Simulation summary

formula & symmetry & case & functional & remark & average electron effective mass [m₀] & expt. \\
\hline
anticotunnite lithium oxide & - & - & mBJ & doubtful: the differences between the cells may be largely numerical noise or rounding & 0.83 & - \\
orthorhombic TlRb2As & Amm2 & - & hybrid DFT (HSE06) & doubtful & 0.43 & - \\
C8H10N14O4 & P-1 & +1% biaxial strain in the (001) plane & r²SCAN+D4 & doubtful & 4.31 & - \\
triclinic C10H14O4Pt & P-1 & - & hybrid DFT (HSE06) & doubtful & 2.58 & - \\
monoclinic Ga2LaAg3O6 & C2/m & - & MGGAC & - & 0.43 & - \\
monoclinic Mg4Se2I3Br & Cm & - & PBEsol+D3 & doubtful & 0.36 & - \\
monoclinic TiCs2F2Cl4 & C2/m & - & DFT (LDA) & - & 1.87 & - \\
trigonal ZnPb3SeTe3 & P3m1 & - & DFT (LDA) & - & 0.34 & - \\
SiO2 & P21/c & -2.25% biaxial strain in the (100) plane & hybrid DFT (HSE06) & - & 0.56 & SiO2 (amorphous): electron mass 0.5 m_e (film, tunnelling effective mass, thermally grown thin oxide, Fowler-Nordheim tunnelling) \\
LiSb3O4Br2 & Amm2 & +2% biaxial strain in the (100) plane & DFT (PBEsol) & - & 0.52 & - \\
tetragonal Sc2Ba2O5 & P4/mmm & - & DFT (r2SCAN) & - & 0.73 & - \\
monoclinic C18H10Cl2Sb2 & P21/c & - & DFT (LDA) & - & 1.94 & - \\
rhombohedral TiCaCl6 & R-3 & - & HLE17 & doubtful & 3.91 & - \\
rhombohedral ZnHgSSe & R3m & - & DFT (PBEsol) & doubtful: the gap is so narrow that the bands may be inverted & 0.03 & - \\
alpha-KrF2 & I4/mmm & at 2 GPa & HSE06+D3 & - & 0.99 & - \\
monoclinic C7H8Se & P21 & - & HSE06+D3(BJ) & - & 1.45 & - \\
rhombohedral Ba2KO6I & R-3 & [11-20] axis strained uniaxially by -0.8% & vdW-DF-cx & - & 0.58 & - \\
triclinic Au8SiGe3S12 & P1 & - & DFT (r2SCAN) & - & 1.08 & - \\
CdZnSe2 & P3m1 & - & DFT (LDA) & - & 0.08 & - \\
monoclinic Br (bromine) & C2/m & - & r²SCAN+D3(BJ) & doubtful & 0.45 & - \\
tetragonal TiZnCdSe4 & I-4 & - & DFT (r2SCAN) & doubtful & 0.69 & - \\
monoclinic C3H6O & P21/c & - & rVV10 & - & 3.32 & - \\
monoclinic InSiTe3 & C2/m & - & DFT (r2SCAN) & - & 0.52 & - \\
monoclinic ScBi2S4I & C2/m & - & HLE17 & doubtful & 1.19 & - \\